DFT results

- orthorhombic Mo₂WSi₆ (space group C222, #21): optB86b-vdW (remark: doubtful: it includes the strain energy of another functional's geometry) formation energy -0.38 eV/atom